Calculated properties

With DFT-HSE06, we obtain for hexagonal Cl2 H1 Y1 (space group P6_3/mmc, No. 194) a calculated band gap of 5.37 eV.
Calculations on tetragonal Cr2 H5 Na1 (space group I4mm, No. 107) with DFT-r2SCAN yield a density of 2.58 g/cm³, a cohesive energy of 2.20 eV/atom and a states at Fermi level of 0.20 per eV per atom.
With DFT-HSE06, we obtain for orthorhombic K2 Ni1 P2 (space group Cmcm, No. 63) a calculated band gap of 1.86 eV.
With DD-RSH-CAM, we obtain for triclinic H1 K1 O4 S1 (space group P1, No. 1) a calculated band gap of 10.98 eV.
With DFT-r2SCAN, we obtain for RbLuS2 (space group P63/mmc) a density of 5.16 g/cm³, an energy above competing phases of -196 meV/atom and a cohesive energy of 4.85 eV/atom.
With DFT-r2SCAN, we obtain for monoclinic Ge1 Li2 Mg1 O4 (space group P2/c, No. 13) a bulk modulus of 129 GPa.
Calculations on cubic Fe1 Ni1 O6 Sr2 (space group Fm-3m, No. 225) with r2SCAN+U yield an energy of formation of -1.99 eV/atom.
Calculations on tetragonal Fe1 O1 (space group I-4m2, No. 119) with r2SCAN+U yield a density of 4.98 g/cm³. Experimentally, Fe1 O1 (Fm-3m) has a density of 5.8 g/cm³ (293 K).
Calculations on trigonal B2 Be3 O9 Sc2 (space group P3, No. 143) with DFT-r2SCAN yield a calculated least direct gap of 4.84 eV.
Calculations on rhombohedral As7 Ge2 La6 (space group R-3, No. 148) (NM calculation) with DFT-r2SCAN yield an energy of formation of -1.38 eV/atom.
With DFT-r2SCAN, we obtain for cubic LaNiO3 a net moment of 0.20 μB/atom.
With DFT-r2SCAN, we obtain for tetragonal Cs1 Pb1 Pd1 (space group P4_2/mmc, No. 131) a volume of 38.8 Å³/atom.